{"formula": "La8NiSn2", "sg": "C2/m, No. 12", "xc": "r2SCAN meta-GGA", "average Bader charge of La [e]": 0.69, "average Bader charge of Ni [e]": -1.77, "average Bader charge of Sn [e]": -1.88}
{"formula": "Ti2Pt3Ga", "sg": "P2/m, No. 10", "xc": "r2SCAN meta-GGA", "density of electronic states at εF [per eV per atom]": 0.30}
{"formula": "Sr3RuN3", "sg": "Cmcm, No. 63", "xc": "HSE06 hybrid DFT", "calculated bandgap [eV]": 0.88}
{"formula": "Ni2As", "sg": "P4/nmm, No. 129", "xc": "r2SCAN meta-GGA", "Ni–As nearest-neighbor distance [Å]": 2.29}
{"formula": "SrRhAl3", "sg": "P4/nmm, No. 129", "xc": "r2SCAN meta-GGA", "hyperbolic spectral bandwidth Δ(ħω) [eV]": 0.00, "mean ε2 over 800–2500 nm (interband only, no Drude term)": 30}
{"formula": "C16H18Cs2N4O12V2", "sg": "P-1, No. 2", "xc": "r²SCAN+rVV10", "O 2p PDOS per atom integrated over occupied states": 4.8, "barycentre of the filled part of the O 2p band referenced to the valence band edge Ev [eV]": -3.62, "N 2p PDOS per atom integrated over occupied states": 3.3, "barycentre of the filled part of the N 2p band referenced to the valence band edge Ev [eV]": -4.65, "H 1s PDOS per atom integrated over occupied states": 0.6, "barycentre of the filled part of the H 1s band referenced to the valence band edge Ev [eV]": -6.38}
{"formula": "C3H8ON2", "sg": "P21212", "xc": "r²SCAN+rVV10", "magnitude of e²qQ/h at the N site [MHz]": 4.72, "highest zero-field quadrupole resonance frequency of the N nuclei [MHz]": 3.88}
{"formula": "MgCoP", "sg": "P4/nmm, No. 129", "xc": "r2SCAN meta-GGA", "net magnetization [μB/atom]": 0.00}